According to PET-OMAD-S (machine-learned potential), CdGeN2 (P3m1, no. 156) has a G_VRH of 50.11 GPa, a Young's modulus E in the Hill approximation of 132.8 GPa, a C11 of 172.8 GPa, a C12 of 83.16 GPa, a C13 of 88.60 GPa and a C33 of 315.6 GPa.
At the EAM (force field) level, Ta8Co3Ni (P422, no. 89) shows a G_VRH of 49.48 GPa, a Young's modulus E in the Hill approximation of 134.7 GPa, a highest phonon frequency at q = 0 for the cell used in the calculation of 304.4 1/cm, an enthalpy of mixing ΔH_mix from the I4/mcm end members Ta2Co and Ta2Ni of 0.339 meV atom⁻¹, a Hill-averaged Poisson ratio of 0.361 and a longitudinal wave velocity of the polycrystalline aggregate of 3.916 km/s.
At the PET-OMat-S (machine-learned potential) level, MgLaAuAl (F-43m, no. 216) shows a G_VRH of 13.72 GPa, a Young's modulus E in the Hill approximation of 38.26 GPa, a C11 of 79.53 GPa, a C12 of 50.97 GPa, a C44 of 13.36 GPa and a Hill-averaged Poisson ratio of 0.395.
At the PET-OMat-S (machine-learned potential) level, ordered W0.5Mo0.5GeSi (P4mm, no. 99) shows a G_VRH of 139.8 GPa, a Young's modulus E in the Hill approximation of 333.9 GPa, a C11 of 327.5 GPa, a C12 of 124.9 GPa, a C13 of 84.75 GPa and a C33 of 392.9 GPa.